Computed values

Ti on Ga's site in β-Ga2O3 in C2/m (in its lowest form at each charge) was studied in r2SCAN (remark: not checked against measurements), where its transition level above valence band (+1/0) equals 2.98 eV, its pressure coefficient of the transition level's height above the valence band (+1/0) equals 15 meV/GPa and its pressure coefficient of the transition level's depth below the conduction band (+1/0) equals 30 meV/GPa.

Within DD-r²SCAN, Cd on Si's site in beta-Si3N4 in P63/m (in its lowest form at each charge) (remark: the spin is unsure; not checked against measurements) is found to have a transition level above valence band (0/-1) of 1.26 eV, a pressure coefficient of the transition level's height above the valence band (0/-1) of -1 meV/GPa and a pressure coefficient of the transition level's depth below the conduction band (0/-1) of 15 meV/GPa.

Interstitial Co in zincblende GaP was studied in HSE06 (remark: a lower state may be missing; less sure for a partly filled d or f shell; a charge may not be stable; this method missed its lab check), where its transition level above valence band (0/-1) equals 2.23 eV and its transition level below conduction band (0/-1) equals 0.03 eV.

Within dielectric-dependent range-separated hybrid r²SCAN, Os substituting for Mo in free-standing monolayer 2H-MoSe2 (remark: such values missed their lab check) is found to have a transition level above valence band (0/-1) of 2.13 eV, a transition level below conduction band (0/-1) of 0.30 eV and a transition level relative to the vacuum level (0/-1) of -3.85 eV.

F on O's site next to interstitial H in monoclinic HfO2 in P21/c (in its lowest form at each charge) was studied in r2SCAN (remark: the pair may not be bound; not checked against measurements), where its transition level above valence band (+2/0) equals 2.95 eV, its pressure coefficient of the transition level's height above the valence band (+2/0) equals 5 meV/GPa and its pressure coefficient of the transition level's depth below the conduction band (+2/0) equals 0 meV/GPa.

Within rev-vdW-DF2, Ti adsorbed on free-standing single-layer 2H-WTe2 (remark: such values missed their lab check) is found to have a transition level above valence band (+2/+1) of -1.12 eV, a transition level below conduction band (+2/+1) of 2.21 eV and a transition level relative to the vacuum level (+2/+1) of -6.01 eV.

Within HSE06, Bi on a lattice site in cubic diamond (C) (remark: spin-orbit coupling matters here, and is left out; not converged with the cell's size; the host's gap may be too narrow; this method missed its lab check) is found to have a transition level above valence band (+1/0) of 4.57 eV and a transition level below conduction band (+1/0) of 0.73 eV.

Within HSE06, an Au substitutional on Zn in zinc indium gallium oxide (ZnInGaO4) in R3m (remark: spin-orbit coupling matters here, and is left out; less sure for a partly filled d or f shell; the host's gap may be too narrow) is found to have a transition level above valence band (+2/+1) of 0.38 eV, a transition level below conduction band (+2/+1) of 2.66 eV, a transition level above valence band (+1/0) of 1.99 eV, a transition level below conduction band (+1/0) of 1.04 eV, a transition level above valence band (0/-1) of 2.41 eV and a transition level below conduction band (0/-1) of 0.62 eV.

Within DD-r²SCAN, the N–Si complex (N_{O}–Si_{Hf}) in hafnium zirconium oxide (HfZrO4) in Pc (an ordered alloy, in its lowest form at each charge) (remark: its two charges lie on unlike sites or axes; not checked against measurements) is found to have a transition level above valence band (+2/-1) of 2.57 eV, a pressure coefficient of the transition level's height above the valence band (+2/-1) of 12 meV/GPa and a pressure coefficient of the transition level's depth below the conduction band (+2/-1) of 1 meV/GPa.

Zr_Se in free-standing monolayer 1T-ZrSe2 was studied in r²SCAN+rVV10 (remark: a carrier spreads over the cell; the same atoms are lower as another defect; such values missed their lab check), where its transition level above valence band (+2/+1) equals 0.47 eV, its transition level below conduction band (+2/+1) equals 0.37 eV and its transition level relative to the vacuum level (+2/+1) equals -5.52 eV.

Within r²SCAN+rVV10 with spin–orbit coupling, an adatom of Hf on free-standing monolayer 1T-PtSe2 (remark: the same atoms are lower as another defect; such values missed their lab check) is found to have a transition level above valence band (+1/0) of -0.05 eV, a transition level below conduction band (+1/0) of 1.45 eV and a transition level relative to the vacuum level (+1/0) of -5.80 eV.

Within dielectric-dependent range-separated hybrid r²SCAN, Ge_ads on free-standing monolayer puckered GeS (remark: such values missed their lab check) is found to have a transition level above valence band (+2/+1) of 0.71 eV, a transition level below conduction band (+2/+1) of 2.75 eV, a transition level relative to the vacuum level (+2/+1) of -5.43 eV, a transition level above valence band (+1/0) of 1.35 eV, a transition level below conduction band (+1/0) of 2.11 eV and a transition level relative to the vacuum level (+1/0) of -4.80 eV.

Within r²SCAN+rVV10, vanadium on Mo's site beside O on S's site in free-standing monolayer 2H-MoS2 (remark: such values missed their lab check) is found to have a transition level above valence band (+1/0) of -0.23 eV, a transition level below conduction band (+1/0) of 2.00 eV, a transition level relative to the vacuum level (+1/0) of -6.39 eV, a transition level above valence band (0/-1) of 0.71 eV, a transition level below conduction band (0/-1) of 1.06 eV and a transition level relative to the vacuum level (0/-1) of -5.46 eV.

Cl on Se's site in free-standing monolayer WSSe (Janus 2H) was studied in HSE06 (remark: a charge is only barely stable; such values missed their lab check), where its transition level above valence band (0/-1) equals 2.24 eV, its transition level below conduction band (0/-1) equals 0.00 eV and its transition level relative to the vacuum level (0/-1) equals -3.58 eV.

Interstitial Ta in gallium aluminum nitride (GaAl7N8) in Cm (an ordered alloy) was studied in r²SCAN with HSE06 band edges (remark: a lower state may be missing; spin-orbit coupling matters here, and is left out; less sure for a partly filled d or f shell; an unsure finite-size correction; the host's gap may be too narrow; the guest may have taken a host atom's site), where its transition level above valence band (+5/+4) equals 1.25 eV, its transition level below conduction band (+5/+4) equals 3.98 eV, its transition level above valence band (+4/+3) equals 1.67 eV and its transition level below conduction band (+4/+3) equals 3.56 eV.

Al on Si's site in Si2N2O in Cmc21 (net spin 2 μB at charge +1 and 1 μB at charge 0) was studied in HSE06, where its transition level above valence band (+1/0) equals 0.04 eV and its transition level below conduction band (+1/0) equals 6.55 eV.

A vanadium substitutional on Al in Al7BN8 in Cm (an ordered alloy, on the 4b site with 4 N neighbours at a mean 1.90 Å) was studied in DD-RSH-CAM (remark: less sure for a partly filled d or f shell; this method missed its lab check), where its transition level above valence band (0/-1) equals 4.75 eV and its transition level below conduction band (0/-1) equals 1.17 eV.

Within r²SCAN with HSE06 band edges, a Mn substitutional on C in 4H-SiC (on the 2a site with 4 Si neighbours at a mean 1.89 Å) (remark: less sure for a partly filled d or f shell; the host's gap may be too narrow; this method missed its lab check) is found to have a transition level above valence band (+2/+1) of 1.35 eV, a transition level below conduction band (+2/+1) of 1.79 eV, a transition level above valence band (+1/0) of 2.05 eV, a transition level below conduction band (+1/0) of 1.08 eV, a transition level above valence band (0/-1) of 2.68 eV and a transition level below conduction band (0/-1) of 0.46 eV.

Interstitial vanadium (V, which isn't a vacancy) in diamond cubic Si in Fd-3m was studied in HSE06 (remark: a lower state may be missing; less sure for a partly filled d or f shell; this method missed its lab check), where its transition level above valence band (+2/+1) equals 0.41 eV, its transition level below conduction band (+2/+1) equals 0.73 eV, its transition level above valence band (+1/0) equals 1.06 eV and its transition level below conduction band (+1/0) equals 0.08 eV.

one N atom replacing one O atom in amorphous In-Ga-Zn oxide (In:Ga:Zn atomic ratio 4:1:1) (at an O site originally bonded to In at 2.07 Å, In at 2.10 Å, In at 2.23 Å) was studied in HSE06 (remark: a learned potential made the glass; not checked against measurements, and a related check on crystals missed; one site in one model), where its transition level above valence band (+1/-1) equals 2.09 eV.

Within HSE06, La on Al's site in wurtzite AlN in P63mc (remark: less sure for a partly filled d or f shell; the host's gap may be too narrow) is found to have a transition level above valence band (+1/0) of 0.58 eV and a transition level below conduction band (+1/0) of 5.02 eV.

A S substitutional on O in periclase (MgO) (net spin 0 μB at charge +4 and 1 μB at charge +3) was studied in r2SCAN (remark: one charge is never the lowest (negative U); the spin is unsure; an unsure charge correction; one charge would lose its carrier to a band; this method missed its lab check), where its transition level above valence band (+4/+3) equals -0.26 eV and its transition level below conduction band (+4/+3) equals 5.95 eV.

A vacancy in diamond-cubic Ge (in its lowest form at each charge) was studied in HSE06 (remark: the spin is unsure), where its transition level above valence band (0/-1) equals 0.16 eV, its pressure coefficient of the transition level's height above the valence band (0/-1) equals 33 meV/GPa and its pressure coefficient of the transition level's depth below the conduction band (0/-1) equals 18 meV/GPa.

a vacancy of Bi in free-standing monolayer BiOCl was studied in HSE06 (remark: such values missed their lab check), where its transition level above valence band (-1/-2) equals 1.74 eV, its transition level below conduction band (-1/-2) equals 2.03 eV and its transition level relative to the vacuum level (-1/-2) equals -6.44 eV.